Computed values

r2SCAN-D4//ωB97X-D3(BJ) gives the gas-phase dissociative ionization e⁻ + Mo(EtCp)(CO) → Mo(CO)⁺ + EtCp + 2 e⁻ (remark: not checked against measurements) a thermochemical threshold at 0 K of 10.46 eV.
ωB97M-V//ωB97X-D3(BJ) gives the gas-phase dissociative ionization e⁻ + MoCpCl(CO)3 → MoCp(CO)3 + Cl⁺ + 2 e⁻ (remark: not checked against measurements) a thermochemical threshold at 0 K of 16.17 eV.
ωB97M-V//ωB97X-D3(BJ) predicts that the gas-phase dissociative electron attachment e⁻ + TiCl(NMe2)2 → TiCl(NMe2) + NMe2⁻ (remark: not checked against measurements) has a thermochemical threshold at 0 K of 2.99 eV.
CCSD(T)//ωB97X-D3(BJ) gives the gas-phase dissociative ionization e⁻ + dioxane → C4H7O2 (SMILES [CH]1COCCO1) + H⁺ + 2 e⁻ (parent molecule: 1,4-dioxane) a thermochemical threshold at 0 K of 17.72 eV.
B2GP-PLYP-D3(BJ)//ωB97X-D3(BJ) predicts that the gas-phase dissociative electron attachment e⁻ + AgMe → Ag + CH3⁻ (remark: not checked against measurements) has a thermochemical threshold at 0 K of 1.83 eV.
PBE0-D3(BJ)//ωB97X-D3(BJ) gives the gas-phase dissociative ionization e⁻ + SiMe2(OSiMe3)2 → (CH3)3SiOSi(CH3)2OSi(CH2)(CH3)2 + H⁺ + 2 e⁻ (parent molecule: octamethyltrisiloxane) (remark: not checked against measurements) a thermochemical threshold at 0 K of 17.81 eV.
ωB97M-V//ωB97X-D3(BJ) predicts that the gas-phase ion-pair formation e⁻ + n-C5H12 → nPr⁺ (rearranged) + C2H5⁻ + e⁻ (parent molecule: pentane) (remark: not checked against measurements) has a thermochemical threshold at 0 K of 11.04 eV.
PBE0-D3(BJ)//ωB97X-D3(BJ) gives the gas-phase dissociative ionization e⁻ + FeCp(NH2) → Fe(NH2) + Cp⁺ + 2 e⁻ (remark: not checked against measurements; a ground state's spin is unsure) a thermochemical threshold at 0 K of 11.88 eV.
r2SCAN-D4//ωB97X-D3(BJ) predicts that the gas-phase electron-impact dissociative ionization CdS + e⁻ → S⁺ + Cd + 2e⁻ (remark: not checked against measurements) has a thermochemical threshold at 0 K of 11.54 eV.
B2GP-PLYP-D3(BJ)//ωB97X-D3(BJ) predicts that the gas-phase dissociative ionization e⁻ + TiCpH → TiH + Cp⁺ + 2 e⁻ (remark: not checked against measurements) has a thermochemical threshold at 0 K of 12.69 eV.
CCSD(T)//ωB97X-D3(BJ) gives the gas-phase ion-pair formation e⁻ + AlCpCl2 → AlCpCl⁺ + Cl⁻ + e⁻ (remark: not checked against measurements) a thermochemical threshold at 0 K of 7.20 eV.
PBE0-D3(BJ)//ωB97X-D3(BJ) predicts that the gas-phase dissociative electron attachment e⁻ + ZnMe(iPr) → ZnMe + iPr⁻ (remark: not checked against measurements) has a thermochemical threshold at 0 K of 2.90 eV.
PBE0-D3(BJ)//ωB97X-D3(BJ) gives the gas-phase dissociative electron attachment e⁻ + MoCp2(OH) → MoCp(OH)⁻ + Cp (remark: not checked against measurements) a thermochemical threshold at 0 K of 2.91 eV.
ωB97M-V//ωB97X-D3(BJ) gives the gas-phase dissociative electron attachment e⁻ + GeMe2(OMe)2 → GeMe(OMe)2 + CH3⁻ (remark: not checked against measurements) a thermochemical threshold at 0 K of 3.40 eV.
PBE0-D3(BJ)//ωB97X-D3(BJ) gives the electron-induced cleavage of a free MnO(OH) molecule into neutral MnO, the OH⁺ fragment ion and 2 outgoing electrons (remark: not checked against measurements) a thermochemical threshold at 0 K of 16.51 eV.
r2SCAN-D4//ωB97X-D3(BJ) gives the gas-phase DI channel e⁻ + RuOBr4 → 2e⁻ + RuOBr3⁺ + Br (remark: not checked against measurements) a thermochemical threshold at 0 K of 10.15 eV.
B2GP-PLYP-D3(BJ)//ωB97X-D3(BJ) predicts that the gas-phase dissociative ionization e⁻ + AlCl(PH3) → AlCl⁺ + PH3 + 2 e⁻ (remark: not checked against measurements) has a thermochemical threshold at 0 K of 9.26 eV.
r2SCAN-D4//ωB97X-D3(BJ) predicts that the electron-attachment-induced fragmentation of vapor-phase CH2I into CH2⁻ and neutral I (remark: not checked against measurements) has a thermochemical threshold at 0 K of 2.24 eV.
B2GP-PLYP-D3(BJ)//ωB97X-D3(BJ) gives the gas-phase dissociative electron attachment e⁻ + RuOCl4 → RuOCl3⁻ + Cl (remark: not checked against measurements) a thermochemical threshold at 0 K of -1.82 eV.
PBE0-D3(BJ)//ωB97X-D3(BJ) gives the gas-phase dissociative ionization e⁻ + PHMe → PMe⁺ + H + 2 e⁻ (remark: not checked against measurements) a thermochemical threshold at 0 K of 12.01 eV.
B2GP-PLYP-D3(BJ)//ωB97X-D3(BJ) predicts that the gas-phase ion-pair formation e⁻ + Si(nPr)(OMe)2 → Si(nPr)(OMe)⁺ + OCH3⁻ + e⁻ (remark: not checked against measurements) has a thermochemical threshold at 0 K of 9.45 eV.
r2SCAN-D4//ωB97X-D3(BJ) predicts that the dipolar dissociation (DD) channel e⁻ + SnO(OH) → O⁻ + [Sn(OH)]⁺ + e⁻ (gas phase) (remark: not checked against measurements) has a thermochemical threshold at 0 K of 9.02 eV.
PBE0-D3(BJ)//ωB97X-D3(BJ) predicts that the gas-phase electron-impact dissociative ionization W(C6H6) + e⁻ → C6H6⁺ + W + 2e⁻ (remark: not checked against measurements; a ground state's spin is unsure) has a thermochemical threshold at 0 K of 11.00 eV.
r2SCAN-D4//ωB97X-D3(BJ) gives the gas-phase ion-pair formation e⁻ + Si(NCO)3 → Si(NCO)2⁺ + NCO⁻ + e⁻ (remark: not checked against measurements) a thermochemical threshold at 0 K of 8.96 eV.
PBE0-D3(BJ)//ωB97X-D3(BJ) gives the gas-phase dissociative ionization e⁻ + Si(vinyl)F → Si(vinyl)⁺ + F + 2 e⁻ (remark: not checked against measurements) a thermochemical threshold at 0 K of 12.91 eV.
CCSD(T)//ωB97X-D3(BJ) predicts that the gas-phase ion-pair formation e⁻ + AuMe(NH3) → Au(NH3)⁺ + CH3⁻ + e⁻ (remark: not checked against measurements) has a thermochemical threshold at 0 K of 10.12 eV.
PBE0-D3(BJ)//ωB97X-D3(BJ) gives the gas-phase dissociative ionization e⁻ + GaMe2(CF3) → GaMe2 + CF3⁺ + 2 e⁻ (remark: not checked against measurements) a thermochemical threshold at 0 K of 12.20 eV.
PBE0-D3(BJ)//ωB97X-D3(BJ) gives the electron-induced cleavage of a free Rh(CO)(PF3) molecule into neutral Rh(CO), the PF3⁺ fragment ion and 2 outgoing electrons (remark: not checked against measurements) a thermochemical threshold at 0 K of 12.80 eV.
ωB97M-V//ωB97X-D3(BJ) gives the dipolar dissociation (DD) channel e⁻ + HOF → F⁻ + [OH]⁺ + e⁻ (gas phase) (remark: not checked against measurements) a thermochemical threshold at 0 K of 11.68 eV.
CCSD(T)//ωB97X-D3(BJ) gives the gas-phase electron-impact dissociative ionization Ga(CF3) + e⁻ → CF3⁺ + Ga + 2e⁻ (remark: not checked against measurements) a thermochemical threshold at 0 K of 11.84 eV.
B2GP-PLYP-D3(BJ)//ωB97X-D3(BJ) predicts that the gas-phase ion-pair formation e⁻ + GaH(OtBu) → Ga(OtBu)⁺ + H⁻ + e⁻ (remark: not checked against measurements) has a thermochemical threshold at 0 K of 9.25 eV.
r2SCAN-D4//ωB97X-D3(BJ) gives the gas-phase dissociative ionization e⁻ + FeOCl2 → FeCl2⁺ + O + 2 e⁻ (remark: not checked against measurements; the double hybrid and the other functionals disagree) a thermochemical threshold at 0 K of 12.85 eV.